Relaxed structures from a DFT study of these cases:
- an N vacancy with added O near the interface of Si3N4 on the polar faces of GaN
- an N vacancy near the interface of Si3N4 on the polar faces of GaN

They can include metastable forms and reference structures, such as a clean host or a free molecule. Learned potentials proposed many of the starting structures, and made any amorphous part.

A periodic cell (Ga75H21N145OSi50, charge +1), relaxed in r2SCAN:
292
Lattice="11.4786 0 0 -0.4415 11.4701 0 -0.2932 -0.2245 23.9293" pbc="T T T"
H 7.218 10.313 0.025
N 10.159 1.23 0.447
N 0.031 6.626 0.549
N 9.183 4.402 0.691
N 1.683 0.433 0.843
N 6.989 1.968 0.796
N 3.837 2.714 0.846
N 0.76 3.563 0.841
N 6.128 4.981 0.767
N 2.164 8.858 0.83
N 10.536 9.635 0.781
N 4.302 11.094 0.791
N 3.054 5.777 0.862
N 8.3 7.354 0.925
N 5.259 8.079 0.89
N 7.411 10.406 1.012
Ga 8.733 2.5 1.249
Ga 10.13 7.839 1.342
Ga 9.227 10.971 1.31
Ga 0.4 1.678 1.36
Ga 5.69 3.173 1.41
Ga 10.948 4.873 1.419
Ga 4.748 6.263 1.41
Ga 1.783 7.031 1.362
Ga 0.837 10.182 1.382
Ga 6.526 0.279 1.451
Ga 3.369 0.902 1.458
Ga 2.581 4.088 1.463
Ga 7.843 5.56 1.457
Ga 3.913 9.338 1.49
Ga 6.993 8.615 1.552
N 0.35 1.746 3.337
N 8.787 2.51 3.268
N 10.961 4.835 3.338
N 1.689 7.093 3.349
N 10.099 7.849 3.306
N 9.212 10.94 3.293
N 6.526 0.203 3.402
N 3.467 0.953 3.408
N 5.649 3.264 3.37
N 2.566 4.007 3.405
N 7.868 5.551 3.378
N 4.809 6.32 3.381
N 3.904 9.367 3.41
N 0.808 10.126 3.36
N 6.994 8.616 3.457
Ga 1.675 0.454 3.979
Ga 10.082 1.242 3.977
Ga 7.005 2.001 3.958
Ga 3.895 2.741 4.023
Ga 0.798 3.517 3.989
Ga 9.204 4.272 3.976
Ga 6.095 5.034 4.016
Ga 3.02 5.81 3.976
Ga -0.057 6.605 4.004
Ga 8.342 7.337 4.004
Ga 2.116 8.864 4.013
Ga 10.522 9.649 3.963
Ga 7.446 10.43 3.995
Ga 4.338 11.16 4.047
Ga 5.223 8.085 4.05
N 10.078 1.235 5.943
N 6.996 1.993 5.934
N 0.803 3.524 5.946
N 9.207 4.282 5.931
N 3.015 5.81 5.944
N 8.329 7.347 5.946
N 10.515 9.652 5.93
N 1.68 0.466 5.96
N 3.894 2.752 5.977
N 6.104 5.038 5.96
N -0.072 6.587 5.952
N 5.218 8.098 5.987
N 2.123 8.88 5.968
N 7.436 10.419 5.951
N 4.336 11.164 5.993
Ga 6.547 0.216 6.593
Ga 3.447 0.974 6.602
Ga 0.364 1.749 6.591
Ga 8.751 2.503 6.576
Ga 5.664 3.252 6.588
Ga 2.57 4.033 6.595
Ga 10.971 4.797 6.581
Ga 7.873 5.558 6.554
Ga 4.775 6.305 6.596
Ga 1.705 7.086 6.579
Ga 10.089 7.873 6.572
Ga 6.994 8.628 6.564
Ga 3.892 9.377 6.597
Ga 0.799 10.155 6.593
Ga 9.197 10.924 6.576
N 8.744 2.511 8.537
N 5.658 3.245 8.547
N 10.983 4.806 8.538
N 7.866 5.571 8.495
N 4.778 6.295 8.546
N 1.71 7.089 8.527
N 10.089 7.892 8.523
N 6.986 8.632 8.512
N 3.89 9.365 8.542
N 9.184 10.931 8.54
N 6.528 0.204 8.569
N 3.453 0.977 8.565
N 0.365 1.76 8.565
N 2.571 4.03 8.562
N 0.8 10.157 8.587
Ga 9.197 4.317 9.12
Ga -0.06 6.611 9.133
Ga 8.316 7.354 9.111
Ga 5.226 8.086 9.142
Ga 1.694 0.494 9.182
Ga 10.073 1.243 9.168
Ga 6.982 1.991 9.179
Ga 3.89 2.764 9.213
Ga 0.824 3.537 9.232
Ga 6.118 5.027 9.155
Ga 3.009 5.811 9.21
Ga 2.143 8.852 9.172
Ga 10.489 9.67 9.178
Ga 7.422 10.4 9.164
Ga 4.303 11.138 9.188
N 9.198 4.36 11.046
N 8.33 7.38 11.028
N 10.055 1.257 11.115
N 6.135 4.985 11.108
N -0.06 6.658 11.057
N 5.234 8.052 11.07
N 7.406 10.402 11.148
N 4.267 11.08 11.146
N 1.696 0.491 11.172
N 6.987 1.968 11.175
N 3.884 2.762 11.177
N 0.825 3.551 11.238
N 2.996 5.831 11.163
N 2.125 8.859 11.16
N 10.474 9.736 11.223
Ga 0.821 10.163 11.529
Ga 6.468 0.172 11.656
Ga 8.778 2.589 11.681
Ga 10.96 4.891 11.654
Ga 7.861 5.628 11.722
Ga 4.797 6.263 11.733
Ga 10.071 7.887 11.725
Ga 6.983 8.583 11.701
Ga 3.464 0.969 11.848
Ga 0.333 1.749 11.834
Ga 5.653 3.229 11.77
Ga 1.665 7.08 11.849
Ga 3.912 9.241 11.837
Ga 9.1 11.018 11.815
Ga 2.604 4.076 11.935
H 3.634 1.043 13.427
H 0.246 1.499 13.367
N 8.991 2.959 13.531
N 6.08 -0.014 13.598
N 10.823 5.227 13.593
N 8.111 5.786 13.631
N 5.109 6.07 13.609
N 9.996 7.851 13.625
N 6.982 8.312 13.596
N 4.043 8.597 13.703
H 4.93 10.716 13.659
N 2.976 4.295 13.809
N 1.393 7.22 13.761
N 9.046 -0.024 13.917
N 5.595 3.113 13.899
H 0.022 4.567 14.005
H 6.573 3.382 14.075
Si 9.183 4.586 14.081
Si 8.397 7.436 14.149
Si 5.456 7.647 14.181
O 1.736 9.766 14.229
Si -0.212 6.878 14.28
H 0.482 2.652 14.442
Si 4.584 4.666 14.374
H 9.358 10.929 14.423
Si 2.539 8.282 14.525
Si 5.636 1.401 14.687
Si 8.902 1.712 14.673
Si 7.021 11.145 14.672
N 7.311 1.357 15.215
N 0.584 3.382 15.151
Si 2.201 3.909 15.274
Si 0.97 10.551 15.381
N 1.579 0.759 15.504
N 9.227 4.3 15.742
N 10.737 10.592 15.688
N 3.403 2.734 15.847
N 4.701 0.467 15.93
N 10.143 1.809 15.879
N 5.706 7.646 15.904
N 8.481 7.856 15.861
N -0.381 6.794 16.026
N 6.612 10.166 15.957
N 4.719 4.839 16.105
Si 10.645 3.441 16.172
N 2.84 7.991 16.227
Si -0.069 0.773 16.276
Si 3.054 1.18 16.297
H 9.059 5.078 16.369
N 1.962 5.248 16.405
Si 7.048 8.561 16.458
Si 9.808 7.573 16.912
Si 4.417 7.909 16.933
Si 4.554 3.354 17.003
N 1.316 10.003 16.997
Si 5.291 10.847 16.96
H 6.482 2.111 17.13
Si 3.454 5.402 17.22
Si 0.51 5.748 17.162
Si -0.353 10.176 17.346
N 11.089 4.195 17.613
N 4.27 9.565 17.557
N 5.712 2.374 17.743
Si 2.546 9.12 17.663
H 6.824 6.03 17.843
N 2.601 1.351 17.93
N -0.144 0.307 17.998
N 10.294 8.901 17.962
N 9.408 6.416 18.097
N 4.099 6.683 18.135
N 6.864 0.119 18.19
N 3.497 3.998 18.206
N 7.091 8.755 18.168
H 2.094 0.591 18.358
N 0.619 6.739 18.601
H 8.709 2.135 18.75
Si 7.936 5.974 18.805
Si 2.685 2.724 18.949
Si 7.381 10.349 18.9
N 9.655 2.195 19.114
Si 10.071 3.874 19.053
Si 5.909 1.266 19.181
N 8.364 4.408 19.345
Si 10.369 0.676 19.427
Si 10.579 6.497 19.384
N 2.139 8.816 19.382
N 8.989 10.663 19.513
Si 6.513 8.11 19.74
Si 10.112 9.279 19.67
Si 4.294 6.258 19.855
N 4.985 -0.089 19.965
N 1.317 3.01 19.978
Si 1.617 7.243 19.972
N 3.849 2.272 20.105
N 10.942 4.959 20.078
N 5.442 4.881 20.181
N 2.578 5.837 20.29
N 7.509 6.843 20.257
N 9.909 7.751 20.333
N 4.909 7.908 20.304
N 6.651 9.741 20.333
N 6.421 2.456 20.391
N 2.152 0.303 20.512
Si 7.126 4.026 20.452
Si 1.136 4.635 20.626
N -0.018 9.876 20.606
Si 1.73 10.045 20.609
Si 3.784 0.721 20.808
Si 4.911 3.348 20.771
Si 4.79 9.716 20.828
N 10.997 0.922 21.14
Si 1.138 1.58 21.065
H -0.376 10.698 21.113
Si 8.702 7.354 21.485
H 0.173 8.217 21.536
N 0.713 7.352 21.579
N 3.146 9.867 21.702
Si 7.271 10.083 21.932
N 8.37 0.275 22.15
N 7.366 4.296 22.186
N 0.778 4.816 22.331
N 8.216 8.733 22.329
N 4.515 3.628 22.42
N 9.553 6.01 22.37
N 5.539 10.14 22.422
H 7.568 0.816 22.495
N 4.084 0.934 22.48
Si 9.807 1.25 22.507
N 1.678 2.287 22.546
N 10.122 3.023 22.523
H 5.492 6.115 22.566
Si -0.158 6.224 22.661
Si 8.972 4.385 22.846
Si 5.786 4.719 22.948
Si 0.381 3.34 23.049
Si 4.059 10.824 22.974
Si 3.429 2.398 23.057
H 1.93 8.632 23.737
H 10.171 9.394 23.688
H 7.951 7.285 23.844
H 5.002 7.909 23.799

A periodic cell (Ga75H21N145OSi50, net moment 1 μB), relaxed in r2SCAN:
292
Lattice="11.4786 0 0 -0.4415 11.4701 0 -0.2932 -0.2245 23.9293" pbc="T T T"
H 7.199 10.32 0.02
N 10.159 1.229 0.443
N 0.033 6.624 0.546
N 9.184 4.401 0.688
N 1.682 0.433 0.832
N 6.988 1.968 0.787
N 3.837 2.713 0.842
N 0.761 3.562 0.837
N 6.13 4.982 0.763
N 2.163 8.858 0.823
N 10.533 9.634 0.772
N 4.303 11.093 0.789
N 3.055 5.779 0.851
N 8.298 7.355 0.919
N 5.258 8.079 0.884
N 7.407 10.407 1.004
Ga 8.731 2.5 1.249
Ga 10.128 7.84 1.34
Ga 9.224 10.97 1.304
Ga 0.399 1.677 1.358
Ga 5.689 3.174 1.408
Ga 10.949 4.873 1.418
Ga 4.747 6.263 1.409
Ga 1.784 7.031 1.361
Ga 0.835 10.183 1.375
Ga 6.525 0.282 1.453
Ga 3.366 0.902 1.454
Ga 2.581 4.091 1.46
Ga 7.843 5.561 1.456
Ga 6.991 8.616 1.548
Ga 3.911 9.338 1.488
N 0.344 1.751 3.328
N 8.781 2.517 3.26
N 10.956 4.841 3.333
N 1.684 7.097 3.341
N 10.093 7.853 3.299
N 0.802 10.13 3.348
N 9.205 10.945 3.281
N 6.521 0.21 3.398
N 3.462 0.958 3.399
N 5.644 3.271 3.364
N 2.56 4.015 3.399
N 7.862 5.557 3.374
N 4.803 6.326 3.378
N 3.898 9.371 3.403
N 6.987 8.62 3.45
Ga 1.668 0.459 3.975
Ga 10.075 1.248 3.972
Ga 6.999 2.008 3.959
Ga 3.889 2.747 4.019
Ga 0.793 3.522 3.987
Ga 9.199 4.278 3.977
Ga 6.089 5.041 4.018
Ga 3.014 5.818 3.981
Ga -0.061 6.611 4.005
Ga 8.336 7.344 4.005
Ga 2.11 8.87 4.01
Ga 10.515 9.655 3.958
Ga 7.439 10.434 3.993
Ga 4.331 11.165 4.046
Ga 5.216 8.091 4.053
N 1.667 0.477 5.941
N 10.066 1.246 5.927
N 6.986 2.006 5.925
N 0.793 3.537 5.937
N 9.197 4.294 5.926
N 3.005 5.825 5.944
N -0.08 6.599 5.947
N 8.317 7.357 5.943
N 10.502 9.662 5.914
N 7.425 10.427 5.94
N 3.885 2.766 5.965
N 6.095 5.05 5.959
N 5.206 8.11 5.986
N 2.113 8.89 5.954
N 4.324 11.172 5.984
Ga 6.538 0.225 6.589
Ga 3.432 0.986 6.595
Ga 0.352 1.758 6.587
Ga 8.742 2.513 6.577
Ga 5.653 3.262 6.59
Ga 2.559 4.045 6.595
Ga 10.961 4.81 6.583
Ga 7.863 5.569 6.56
Ga 4.765 6.317 6.603
Ga 1.694 7.105 6.59
Ga 10.079 7.885 6.574
Ga 6.982 8.64 6.571
Ga 3.874 9.388 6.606
Ga 0.787 10.166 6.59
Ga 9.186 10.935 6.575
N 6.518 0.22 8.549
N 3.433 0.997 8.539
N 0.348 1.775 8.544
N 8.731 2.527 8.528
N 5.644 3.261 8.541
N 10.969 4.822 8.535
N 7.854 5.584 8.497
N 1.696 7.119 8.533
N 10.075 7.904 8.513
N 6.969 8.646 8.515
N 3.866 9.381 8.546
N 0.78 10.173 8.55
N 9.166 10.948 8.521
N 2.558 4.051 8.553
N 4.765 6.313 8.553
Ga 9.185 4.326 9.124
Ga -0.075 6.631 9.134
Ga 8.307 7.371 9.117
Ga 5.206 8.108 9.147
Ga 1.672 0.492 9.19
Ga 10.061 1.254 9.164
Ga 6.97 2.001 9.181
Ga 3.872 2.774 9.21
Ga 0.811 3.545 9.225
Ga 6.106 5.039 9.161
Ga 2.988 5.832 9.21
Ga 2.099 8.9 9.216
Ga 10.485 9.693 9.193
Ga 7.41 10.421 9.172
Ga 4.289 11.169 9.166
N 8.312 7.385 11.035
N 1.671 0.53 11.117
N 10.04 1.272 11.107
N 9.186 4.366 11.053
N 6.121 5.004 11.116
N -0.071 6.675 11.06
N 5.213 8.077 11.092
N 7.378 10.419 11.143
N 4.245 11.125 11.104
N 6.974 1.982 11.153
N 3.873 2.785 11.166
N 0.812 3.578 11.219
N 2.978 5.851 11.164
N 2.088 8.912 11.185
N 10.42 9.741 11.157
Ga 10.952 4.906 11.646
Ga 6.437 0.181 11.713
Ga 8.759 2.586 11.686
Ga 7.854 5.635 11.724
Ga 4.779 6.275 11.717
Ga 10.065 7.927 11.708
Ga 6.977 8.608 11.703
Ga 3.883 9.317 11.743
Ga 3.417 0.98 11.829
Ga 0.334 1.758 11.809
Ga 5.643 3.229 11.765
Ga 1.654 7.133 11.825
Ga 9.092 11.02 11.802
Ga 2.587 4.086 11.922
Ga 0.733 10.244 11.871
H 3.583 1.057 13.404
H 0.243 1.58 13.351
N 8.972 2.945 13.544
N 6.106 0.009 13.559
N 10.825 5.213 13.595
N 8.111 5.775 13.644
N 5.039 6.086 13.614
N 10.02 7.833 13.619
N 7.009 8.281 13.6
N 2.962 4.282 13.808
N 1.419 7.201 13.776
N 4.1 8.627 13.792
N 9.041 -0.024 13.911
N 5.588 3.115 13.881
H 0.022 4.546 13.997
H 6.565 3.375 14.07
Si 9.18 4.566 14.085
Si 8.432 7.422 14.15
Si 5.542 7.583 14.215
H 4.294 9.569 14.166
Si -0.202 6.856 14.278
H 0.478 2.651 14.434
Si 4.572 4.636 14.366
O 1.92 9.734 14.402
H 9.348 10.928 14.413
Si 5.662 1.335 14.616
Si 2.52 8.203 14.621
Si 6.98 11.153 14.611
Si 8.878 1.693 14.693
N 0.584 3.37 15.158
N 7.307 1.357 15.288
Si 2.2 3.89 15.278
Si 0.994 10.539 15.402
N 1.585 0.746 15.516
N 9.239 4.294 15.749
N 10.762 10.56 15.709
N 4.702 0.451 15.927
N 10.145 1.79 15.886
N 3.4 2.726 15.853
N 5.744 7.619 15.93
N 8.507 7.857 15.862
N 6.617 10.158 15.931
N -0.361 6.784 16.031
N 4.725 4.826 16.099
Si 10.648 3.422 16.174
Si -0.064 0.752 16.272
Si 3.072 1.165 16.293
N 2.867 7.92 16.291
H 9.081 5.076 16.372
N 1.971 5.227 16.42
Si 7.078 8.577 16.453
Si 9.829 7.569 16.916
Si 5.308 10.844 16.934
Si 4.564 3.334 16.995
Si 4.458 7.879 16.973
N 1.34 9.994 17.036
H 6.46 2.061 17.091
Si 3.47 5.385 17.224
Si 0.519 5.729 17.169
Si -0.328 10.165 17.366
N 11.092 4.18 17.618
N 4.295 9.545 17.552
N 5.723 2.354 17.737
Si 2.571 9.106 17.686
H 6.838 6.019 17.843
N 2.62 1.337 17.933
N -0.135 0.298 18.006
N 10.315 8.888 17.976
N 9.422 6.41 18.1
N 6.879 0.103 18.189
N 3.517 3.984 18.211
N 4.144 6.646 18.158
N 7.111 8.749 18.168
H 2.11 0.577 18.356
N 0.634 6.722 18.611
H 8.748 2.116 18.671
Si 7.949 5.965 18.804
Si 2.695 2.712 18.945
Si 7.394 10.341 18.9
N 9.656 2.182 19.123
Si 10.079 3.861 19.056
Si 5.93 1.253 19.167
N 8.373 4.4 19.347
Si 10.378 0.666 19.428
Si 10.59 6.486 19.388
N 2.163 8.797 19.401
N 9 10.65 19.523
Si 6.525 8.104 19.74
Si 10.123 9.268 19.677
Si 4.314 6.239 19.871
N 4.994 -0.095 19.964
N 1.32 2.999 19.972
Si 1.632 7.226 19.982
N 3.841 2.271 20.122
N 10.949 4.947 20.083
N 5.458 4.867 20.194
N 2.593 5.821 20.3
N 7.52 6.836 20.256
N 9.922 7.74 20.341
N 4.924 7.899 20.313
N 6.659 9.734 20.333
N 6.426 2.442 20.388
N 2.162 0.29 20.518
Si 7.135 4.012 20.451
Si 1.143 4.621 20.627
N -0.005 9.864 20.614
Si 1.743 10.033 20.617
Si 3.794 0.716 20.806
Si 4.92 3.333 20.774
Si 4.802 9.712 20.83
N 11.005 0.915 21.141
Si 1.147 1.572 21.062
H -0.361 10.691 21.115
Si 8.711 7.345 21.485
H 0.188 8.208 21.54
N 0.725 7.341 21.585
N 3.159 9.858 21.709
Si 7.281 10.077 21.932
N 8.378 0.268 22.149
N 7.373 4.285 22.185
N 0.784 4.808 22.331
N 8.224 8.725 22.327
N 4.524 3.62 22.422
N 9.559 6.002 22.37
N 5.551 10.138 22.423
H 7.576 0.807 22.499
N 4.092 0.929 22.48
Si 9.813 1.245 22.506
N 1.684 2.282 22.543
N 10.127 3.017 22.521
H 5.5 6.11 22.561
Si -0.153 6.215 22.662
Si 8.977 4.378 22.845
Si 5.792 4.713 22.945
Si 0.386 3.333 23.048
Si 4.068 10.821 22.975
Si 3.434 2.393 23.054
H 1.931 8.63 23.73
H 10.165 9.391 23.68
H 7.949 7.286 23.838
H 5 7.907 23.793

A periodic cell (Ga75H21N145OSi50, net moment 1 μB), relaxed in r2SCAN:
292
Lattice="11.4786 0 0 -0.4415 11.4701 0 -0.2932 -0.2245 23.9293" pbc="T T T"
H 7.205 10.318 0.021
N 10.158 1.228 0.444
N 0.031 6.624 0.546
N 9.183 4.4 0.689
N 1.682 0.432 0.833
N 6.987 1.967 0.789
N 3.836 2.712 0.844
N 0.76 3.562 0.838
N 6.128 4.98 0.765
N 2.163 8.857 0.823
N 10.533 9.634 0.774
N 4.302 11.092 0.789
N 3.055 5.777 0.852
N 8.298 7.354 0.92
N 5.257 8.078 0.884
N 7.408 10.406 1.006
Ga 8.73 2.499 1.251
Ga 10.129 7.839 1.34
Ga 9.224 10.97 1.307
Ga 0.4 1.677 1.359
Ga 5.689 3.172 1.411
Ga 10.949 4.872 1.419
Ga 4.747 6.262 1.411
Ga 1.783 7.03 1.361
Ga 0.836 10.183 1.377
Ga 6.525 0.28 1.453
Ga 3.366 0.901 1.457
Ga 2.581 4.089 1.462
Ga 7.842 5.56 1.457
Ga 6.99 8.615 1.548
Ga 3.911 9.337 1.489
N 0.347 1.749 3.33
N 8.783 2.514 3.263
N 10.958 4.838 3.334
N 1.687 7.095 3.341
N 10.096 7.85 3.299
N 0.805 10.129 3.35
N 9.207 10.943 3.284
N 6.522 0.207 3.399
N 3.465 0.955 3.402
N 5.645 3.267 3.367
N 2.563 4.011 3.401
N 7.864 5.554 3.374
N 4.805 6.323 3.378
N 3.901 9.369 3.404
N 6.989 8.618 3.451
Ga 1.672 0.457 3.979
Ga 10.078 1.246 3.974
Ga 7.001 2.004 3.962
Ga 3.891 2.743 4.025
Ga 0.796 3.519 3.99
Ga 9.201 4.275 3.978
Ga 6.091 5.037 4.018
Ga 3.016 5.815 3.983
Ga -0.058 6.609 4.004
Ga 8.338 7.341 4.004
Ga 2.113 8.867 4.012
Ga 10.519 9.652 3.959
Ga 7.441 10.432 3.995
Ga 4.333 11.162 4.05
Ga 5.218 8.089 4.054
N 1.675 0.474 5.946
N 10.073 1.243 5.931
N 6.99 1.999 5.931
N 0.799 3.532 5.94
N 9.202 4.289 5.927
N 3.009 5.82 5.944
N -0.074 6.594 5.946
N 8.322 7.353 5.94
N 10.508 9.658 5.915
N 7.429 10.424 5.944
N 3.888 2.759 5.973
N 6.098 5.044 5.959
N 5.209 8.106 5.986
N 2.118 8.886 5.955
N 4.329 11.168 5.989
Ga 6.539 0.22 6.597
Ga 3.439 0.979 6.607
Ga 0.36 1.754 6.591
Ga 8.747 2.509 6.578
Ga 5.657 3.257 6.593
Ga 2.564 4.041 6.6
Ga 10.967 4.806 6.584
Ga 7.868 5.565 6.558
Ga 4.768 6.312 6.603
Ga 1.699 7.101 6.593
Ga 10.084 7.88 6.571
Ga 6.987 8.633 6.568
Ga 3.878 9.383 6.61
Ga 0.794 10.162 6.593
Ga 9.191 10.93 6.573
N 8.737 2.521 8.533
N 5.65 3.253 8.546
N 10.977 4.817 8.534
N 7.86 5.578 8.493
N 4.77 6.305 8.548
N 1.703 7.114 8.534
N 10.082 7.897 8.508
N 6.976 8.639 8.51
N 3.872 9.374 8.547
N 9.175 10.943 8.521
N 6.52 0.211 8.565
N 3.445 0.985 8.556
N 0.359 1.77 8.551
N 2.566 4.046 8.56
N 0.79 10.17 8.552
Ga 9.193 4.326 9.122
Ga -0.066 6.627 9.136
Ga 8.314 7.365 9.114
Ga 5.211 8.1 9.15
Ga 1.681 0.485 9.202
Ga 10.072 1.249 9.162
Ga 6.976 1.997 9.18
Ga 3.878 2.768 9.215
Ga 0.818 3.543 9.23
Ga 6.111 5.036 9.158
Ga 2.997 5.831 9.219
Ga 2.109 8.892 9.228
Ga 10.496 9.683 9.186
Ga 7.42 10.408 9.162
Ga 4.29 11.145 9.192
N 9.195 4.365 11.048
N 8.319 7.379 11.029
N 1.688 0.526 11.137
N 10.052 1.266 11.107
N 6.131 4.992 11.107
N -0.066 6.671 11.059
N 5.227 8.062 11.076
N 10.432 9.73 11.147
N 7.392 10.41 11.142
N 4.26 11.09 11.148
N 6.983 1.974 11.175
N 3.881 2.778 11.176
N 0.82 3.575 11.225
N 2.988 5.851 11.171
N 2.089 8.909 11.181
Ga 10.96 4.909 11.65
Ga 6.458 0.175 11.651
Ga 8.78 2.59 11.679
Ga 7.858 5.633 11.722
Ga 4.791 6.272 11.736
Ga 10.069 7.92 11.71
Ga 6.978 8.591 11.699
Ga 3.437 0.974 11.832
Ga 0.346 1.756 11.816
Ga 5.647 3.235 11.764
Ga 1.659 7.134 11.846
Ga 3.877 9.242 11.838
Ga 9.113 11.007 11.775
Ga 2.595 4.092 11.928
Ga 0.745 10.227 11.876
H 3.693 1.074 13.419
H 0.237 1.583 13.357
N 8.988 2.957 13.533
N 6.08 -0.037 13.596
N 10.83 5.229 13.596
N 8.119 5.783 13.633
N 5.13 6.048 13.61
N 10.004 7.849 13.62
N 6.995 8.306 13.599
H 4.934 10.688 13.649
N 4.07 8.558 13.707
N 2.975 4.291 13.812
N 1.404 7.237 13.778
N 9.042 -0.024 13.917
N 5.593 3.103 13.896
H 0.031 4.57 14
H 6.571 3.368 14.074
Si 9.189 4.583 14.079
Si 8.412 7.433 14.144
Si 5.476 7.626 14.181
Si -0.202 6.885 14.277
H 0.477 2.66 14.43
Si 4.587 4.652 14.37
O 1.91 9.769 14.373
H 9.364 10.922 14.393
Si 2.582 8.252 14.559
Si 5.617 1.382 14.664
Si 8.897 1.702 14.667
Si 7.022 11.139 14.667
N 7.299 1.35 15.204
N 0.586 3.375 15.157
Si 2.202 3.9 15.276
Si 0.985 10.541 15.39
N 1.575 0.752 15.515
N 9.232 4.296 15.743
N 10.749 10.57 15.702
N 4.7 0.457 15.934
N 10.138 1.798 15.88
N 3.403 2.724 15.851
N 5.723 7.628 15.911
N 8.493 7.855 15.861
N -0.374 6.79 16.03
N 6.617 10.16 15.958
N 4.721 4.829 16.105
Si 10.646 3.43 16.17
Si -0.071 0.758 16.27
Si 3.054 1.169 16.299
N 2.861 7.94 16.266
H 9.072 5.077 16.366
N 1.966 5.232 16.417
Si 7.058 8.555 16.454
Si 9.817 7.571 16.912
Si 4.556 3.344 17.002
Si 4.442 7.89 16.952
N 1.327 10.001 17.027
Si 5.293 10.838 16.953
H 6.471 2.087 17.115
Si 3.462 5.397 17.222
Si 0.513 5.74 17.162
Si -0.339 10.169 17.358
N 11.087 4.186 17.615
N 4.282 9.551 17.561
N 5.717 2.364 17.743
Si 2.557 9.102 17.665
H 6.83 6.022 17.843
N 2.609 1.342 17.936
N -0.145 0.303 18.002
N 10.302 8.893 17.971
N 9.413 6.413 18.1
N 6.872 0.11 18.19
N 3.506 3.991 18.21
N 4.131 6.66 18.152
N 7.099 8.746 18.169
H 2.095 0.584 18.357
N 0.625 6.728 18.607
H 8.725 2.126 18.712
Si 7.942 5.968 18.804
Si 2.688 2.718 18.948
Si 7.386 10.34 18.899
N 9.652 2.187 19.122
Si 10.073 3.866 19.052
Si 5.921 1.256 19.176
N 8.366 4.402 19.346
Si 10.371 0.669 19.426
Si 10.583 6.49 19.385
N 2.154 8.8 19.391
N 8.992 10.654 19.521
Si 6.517 8.104 19.741
Si 10.117 9.271 19.672
Si 4.304 6.246 19.864
N 4.989 -0.092 19.966
N 1.316 3.002 19.975
Si 1.625 7.232 19.976
N 3.841 2.272 20.117
N 10.943 4.952 20.081
N 5.45 4.871 20.191
N 2.584 5.825 20.297
N 7.513 6.836 20.258
N 9.915 7.744 20.339
N 4.917 7.9 20.315
N 6.653 9.735 20.333
N 6.422 2.447 20.392
N 2.156 0.293 20.516
Si 7.129 4.018 20.452
Si 1.137 4.627 20.625
N -0.011 9.867 20.608
Si 1.737 10.034 20.609
Si 3.787 0.717 20.807
Si 4.915 3.338 20.774
Si 4.795 9.711 20.829
N 11 0.916 21.141
Si 1.141 1.573 21.063
H -0.367 10.692 21.112
Si 8.705 7.347 21.484
H 0.181 8.21 21.538
N 0.719 7.345 21.583
N 3.152 9.861 21.705
Si 7.275 10.078 21.931
N 8.374 0.269 22.15
N 7.369 4.288 22.186
N 0.78 4.81 22.33
N 8.217 8.726 22.328
N 4.519 3.622 22.422
N 9.555 6.004 22.37
N 5.544 10.138 22.422
H 7.573 0.808 22.502
N 4.087 0.93 22.48
Si 9.81 1.245 22.507
N 1.68 2.283 22.544
N 10.124 3.018 22.521
H 5.498 6.11 22.564
Si -0.156 6.218 22.661
Si 8.974 4.38 22.846
Si 5.789 4.714 22.947
Si 0.383 3.335 23.048
Si 4.062 10.821 22.974
Si 3.43 2.394 23.056
H 1.931 8.63 23.731
H 10.167 9.392 23.682
H 7.949 7.286 23.839
H 4.999 7.907 23.794
